With PBE, we obtain for CuAu-ordered Ga$_2$PAs (P-4m2) a lowest optical phonon at the zone centre (negative if imaginary) of 85.34 cm⁻¹.
With PBE, we obtain for Al$_4$PSb$_2$As (Pmm2) a lowest optical phonon at the zone centre (negative if imaginary) of 64.42 cm⁻¹.
With r2SCAN, we obtain for RbN$_2$ (I4/mmm) (under biaxial strain of +1.5% in the (100) plane) a lowest optical phonon at the zone centre (negative if imaginary) of 170.7 cm⁻¹.
Calculations on zinc-blende indium arsenide (under biaxial strain of -4.5% in the (001) plane) with GFN1-xTB (tight binding) yield a lowest optical phonon at the zone centre (negative if imaginary) of 234.9 cm⁻¹.